Simulation summary

Task: estimate the r2SCAN on HSE06 geometries result for a Tc atom occupying an Al lattice site (TcAl) in sapphire (alumina) (charge +1, spin 3/2, about C3 symmetry, nucleus: O with 3 Al at 1.86 to 2.01 Å and 1 Tc at 1.96 Å, 1.96 Å from the atom with the most spin, mean of 3 alike) (remark: the sign means little, as η is near 1).
Answer: oxygen-17 quadrupole coupling constant (QCC) 2.54 MHz

Q: What does HSE06 give for an O vacancy near the interface of a nitrided SiO2 film on Si(001) (d = 2.7 Å from interface 1 into a-SiO2, local coordination 2 × Si) (remark: one site in one model; one charge is only metastable; this method missed its lab check)?
A: The +2/+1 CTL with respect to the VBM of Si is -1.21 eV, the E_CBM(Si) − ε(+2/+1) is 2.34 eV, the Fermi level above the amorphous SiO2 VBM at which charge states +2 and +1 have equal formation energy is 2.59 eV, the CTL (+2/+1) depth below the a-SiO2 CBM is 4.89 eV, the +2/0 CTL with respect to the VBM of Si is -1.40 eV and the E_CBM(Si) − ε(+2/0) is 2.53 eV.

Task: estimate the r2SCAN-D4//ωB97X-D3(BJ) result for the gas-phase dissociative electron attachment e⁻ + Co(MeCp)(chd) → Co(chd) + MeCp⁻ (chd: 1,3-cyclohexadiene) (remark: not checked against measurements; the double hybrid and the other functionals disagree; a ground state's spin is unsure).
Answer: reaction threshold energy from thermochemistry at 0 K 2.99 eV

Task: estimate the PBEsol on HSE06 geometries result for an interstitial Ti atom (Ti(i)) in diamond-cubic germanium (at the measured lattice, charge +2, spin 1, about C3v symmetry, nucleus: Ti with 10 Ge at 2.57 to 2.93 Å, part of the defect and with the most spin) (remark: transition-metal guests' couplings missed their lab check; much of the isotropic part may be the PAW potential's error; the orbital term is left out, and may be large).
Answer: ⁴⁷Ti Fermi contact term a_iso 13.0 MHz

Q: What does r2SCAN+rVV10 on rev-vdW-DF2 geometries give for an ordered monolayer of the amine C12H27N (R-NH2 → RNH2*, R = dodecyl) on uncoated beta-Ga2O3(010) (grafting density 1.46 molecules/nm², 1 per simulation cell) (remark: not checked against measurements; the uncoated surface has a lower, rebuilt form)?
A: The energy change per molecule on reaction of the gas with the uncoated surface (negative if energy is released) is -3.10 eV.

Task: estimate the optB88-vdW//rev-vdW-DF2 result for Co(CO)3(NO)* on CoSi2(111) (Si-terminated) with 8.1 Cl per nm² pre-adsorbed (1.12 nm² of surface per periodic cell) (remark: the same calculation in rev-vdW-DF2 missed its lab check on clean surfaces; the surface itself rearranges).
Answer: Ead (negative = bound) -0.43 eV and change in adsorption energy relative to the clean surface (positive = weaker binding) 0.09 eV

Task: estimate the HSE06 result for a defect pair of a N atom occupying an O lattice site and a vacant O site (NO–VO) in cubic indium oxide (M_tot = 0 μ_B at q = +3, M_tot = 1 μ_B at q = +2, metastable state at q = +2) (remark: one charge is never the lowest (negative U); the pair isn't bound at some charges; depends on the cell's size; the host also self-traps holes; such energies were too low in their lab check).
Answer: vertical luminescence energy for valence-band hole capture, initial defect charge +2 2.06 eV

Q: What does HSE06 ΔSCF on r2SCAN geometries give for an O atom (of a hydroxyl; neighbours Ga at 1.95 Å (which has 5 O), In at 2.18 Å (6 O), In at 2.51 Å (5 O); H at 0.982 Å; 0.98 Å from the defect) at interstitial H (charge -1; as a hydroxyl; nearest metals Ga at 2.5 Å, In at 2.6 Å, In at 2.7 Å, In at 3.0 Å and In at 3.2 Å) in a-In–Ga–Zn–O with cation ratio In:Ga:Zn = 2:3:1 (remark: a learned potential made the glass; it may ionize in a larger cell; metals trap two of the electrons, and in HSE06 such forms are almost never as stable as charge +1; without the cell's charged background, about 0.2 eV higher per unit of positive charge)?
A: The O 1s core-level binding energy shift relative to the O average in the defect-free film is 1.41 eV.